DFT results

We ran r²SCAN on YScAgZn in F-43m, No. 216 and found that its real dielectric function ε1(633 nm) is -3.6 and its imaginary part of the dielectric function at 633 nm is 10.
When CaMnFeF6 in P42nm, No. 102 is calculated with r2SCAN+U, the μ0M is 0.095 T.
When Ba8Pt3S in R-3m, No. 166 is calculated with r2SCAN+rVV10, the mean Bader atomic volume of barium is 45.7 Å³, the mean Bader atomic volume of platinum is 44.3 Å³ and the mean Bader atomic volume of sulfur is 36.3 Å³.
When MgV4S8 in P-1, No. 2 is calculated with r2SCAN shifted to the HSE06 gap, the refractive index in the long-wavelength limit is 3.41, the high-frequency dielectric constant is 11.6, the refractive index n (λ = 589 nm) is 3.70, the Δn (long-wavelength limit) is 0.942, the birefringence at 589 nm is 1.236 and the direct absorption onset at α = 1 μm⁻¹ is 1.11 eV.
When SrIr2GeSi in I4mm, No. 107 is calculated with r²SCAN, the λ_dip (reflectance) is 460 nm and the reflectance at the local minimum of the reflection spectrum is 35 %.
When C17H12N2O4 in P-1, No. 2 is calculated with r2SCAN+rVV10, the E(VB) − E(VB−1) is 0.20 eV.
When Pd2Au in C2/c, No. 15 is calculated with r²SCAN, the electronic density of states N(EF) with SO coupling is 1.39 per eV per atom.
When Ca2BN2 in I4/mmm, No. 139 is calculated with r²SCAN, the B 2p orbital occupancy per atom is 1.6, the centroid of the occupied B 2p PDOS (EF = 0) is -5.69 eV, the N 2p orbital occupancy per atom is 4.5 and the centroid of the occupied N 2p PDOS (EF = 0) is -4.95 eV.
We ran r²SCAN on TlCd2F5 in Cmcm, No. 63 and found that its formation enthalpy is -2.3 eV/atom.
We ran r²SCAN on KTeOF3 in P21 and found that its energy above the convex hull is 84 meV per atom, its cohesive energy per atom is 3.64 eV/atom, its D_calc is 3.45 g cm⁻³ and its DFT+SOC formation energy is -2.202 eV/atom.
When Ba2Au5Ga in I4mm, No. 107 is calculated with r²SCAN, the CIE L* is 78, the color coordinate a* is -2, the CIELAB b* is 0.00 and the metric chroma C*ab is 2.
When Ca2Rh3PtSb4 in P-4m2, No. 115 is calculated with r²SCAN, the interband ε2 at 0.5 eV is 55, the interband ε2 at 0.75 eV is 44, the interband ε2 at 1 eV is 31, the interband ε2 at 1.25 eV is 24, the interband ε2 at 1.5 eV is 15 and the interband ε2 at 2 eV is 8.5.
We ran r2SCAN shifted to the HSE06 gap on Cu7P12S9Cl7 in P63mc and found that its refractive index at 589 nm (E ⊥ c) is 2.68 and its c-axis refractive index at 589 nm is 2.42.
We ran r²SCAN on Rb2IrTe3O12 in C2/m and found that its on-site magnetic moment m_Ir is 0.46 Bohr magnetons.
We ran r²SCAN on Ni12Pt3Al in P4/mmm, No. 123 and found that its V/N is 12 A^3/atom.
We ran r²SCAN on La8RuAu2C in P-1, No. 2 and found that its electronic DOS at the Fermi energy is 0.80 per eV per atom.
We ran HSE06 on Sr3Al2MoO9 in P-3m1, No. 164 and found that its calculated direct gap Eg^dir is 2.73 eV and its calculated band gap including spin-orbit coupling is 2.62 eV.
When GdGaF6 in R-3, No. 148 is calculated with r²SCAN, the Nv at room temperature is 1e+21 per cm³, the splitting between the top valence band and the next same-spin band is 0.00 eV and the ΔE to VB top of opposite spin is 0.48 eV.
When Ba2CaIn2As4 in C2/m is calculated with r2SCAN+rVV10, the Ba 5p orbital occupancy per atom is 6.0, the barycentre of the filled part of the Ba 5p band referenced to the valence band edge Ev is -13.76 eV, the In 5s orbital occupancy per atom is 1.1, the barycentre of the filled part of the In 5s band referenced to the valence band edge Ev is -6.42 eV, the In 5p orbital occupancy per atom is 1.8 and the As 4s orbital occupancy per atom is 1.7.
When TlGaPaCl6 in P-31c is calculated with r2SCAN+rVV10, the depth of the opposite-spin VBM below the overall VBM is 1.76 eV and the fully spin-polarised energy range at the bottom of the conduction band is 0.36 eV.
We ran r²SCAN on Zr3PdSb7 in Pnma and found that its Sb 5p orbital occupancy per atom is 3.4 and its centroid of the occupied Sb 5p PDOS (EF = 0) is -3.16 eV.
We ran r²SCAN on Ni6Cu5Ge in Immm, No. 71 and found that its V/N is 11 A^3/atom.
When Mg4RuIrSn2 in P-6m2, No. 187 is calculated with r²SCAN, the real dielectric function ε1(633 nm) is -1.7 and the imaginary part of the dielectric function at 633 nm is 13.
We ran r2SCAN+rVV10 shifted to the HSE06 gap on Rb2TcI4Cl2 in C2/m and found that its refractive index in the long-wavelength limit is 2.19, its high-frequency dielectric constant is 4.80, its refractive index n (λ = 589 nm) is 2.59, its Δn (long-wavelength limit) is 0.268, its birefringence at 589 nm is 0.714 and its direct absorption onset at α = 1 μm⁻¹ is 2.20 eV.
When KNaNpCl6 in P-31c, No. 163 is calculated with r2SCAN+U, the Np–Cl nearest-neighbor distance is 2.62 Å, the Na–Cl nearest-neighbor distance is 2.80 Å and the K–Cl nearest-neighbor distance is 3.15 Å.
When Fe2RhPt6 in C2/m, No. 12 is calculated with r²SCAN, the electronic DOS at the Fermi energy is 0.73 per eV per atom.
When C12H8MnN2Se3Sn in P-1 is calculated with r2SCAN+rVV10, the C24 is 0.8 GPa, the C25 is -0.2 GPa, the C26 is -2.8 GPa, the C34 is -0.3 GPa, the C35 is 2.4 GPa and the C36 is -3.0 GPa.
We ran r²SCAN on Na4MnGe2Se6 in C2, No. 5 and found that its largest on-site spin moment (sphere-integrated) is 4.50 Bohr magnetons.
We ran r²SCAN on K2SiO3 in Cmce and found that its b-axis electron effective mass is 0.45 m0, its electron m* (∥ c) is 0.48 m0 and its effective electron mass in the a direction is 0.49 m0.
When C8H6ClN3O2S4 in P-1, No. 2 is calculated with HSE06, the calculated direct gap Eg^dir is 2.15 eV and the calculated band gap including spin-orbit coupling is 2.13 eV.
When Ba6UO8 in Fm-3m, No. 225 is calculated with r2SCAN+U (remark: metallic, and in good metals electrons carry most of the heat), the Pugh's ratio B/G is 2.00, the longitudinal sound velocity is 4.40 km/s, the vt is 2.41 km/s, the average elastic wave velocity vm is 2.69 km/s, the TD is 286 K and the theoretical minimum κL is 0.66 W/mK.
We ran r2SCAN+rVV10 on Y4GaSbTe2 in P2/m, No. 10 and found that its average interband dielectric loss factor ε″ over the 800–2500 nm band is 18.